First-principles data

HfS8Sn3 in Cm, Bi(Sn) defect (site 3 of 3), 1 in 6; PBE+D3(BJ) (remark: doubtful: it relaxed to a cell whose proportions differ from the given one's by over 8%); total spin magnetic moment of the cell 0.699 μ_B; largest atomic spin magnetic moment 0.065 μ_B
(010) Ge2NiPt surface in P2_1/m, 5.4 Å film; PBE+rVV10L; work function φ 4.7 eV
(010) AlGa3Sb4 surface in Cm, 10.8 Å film; PBEsol; surface energy 0.6 J/m²
Cl5IMg3 in P31m, 2D form, 2 layers; HSE06@PBE; theoretical band gap 6.0 eV
1T-hafnium diselenide, 2D form, 2 layers; LDA; ionisation energy 5.5 eV
(100) Co2Si2Zr surface in I4/mmm, 3.7 Å film; PBE; work function φ 4.6 eV
FePt, (110) film, about 8 Å thick, with Co for the outermost Fe; PBEsol; mean nearest-neighbor separation 2.540 Å; z_max − z_min of the atomic positions 5.602 Å; nearest-neighbour separation between a substitutional atom and the host film 2.520 Å
Ti2NbN3 in I4/mmm, (001) surface, 12.8 Å film; PET-OMAD-S (machine-learned potential); surface energy 1.3 J/m²
InGaS2 in R3m, sheet, 2 layers; LDA; theoretical direct band gap 1.315 eV
AgCuRu in I4mm, Cu(Ru)⁰ defect, 27-atom cell; PBEsol; electronic DOS in a window of about ±0.4 eV centered on the Fermi energy 0.798 states/eV per atom
(001) cesium monosilicide surface in Cmcm, 5.8 Å film; SevenNet-0 (machine-learned potential); surface energy 0.4 J/m²
Al2InN5Sc2 in C2/m; PBEsol; εs 39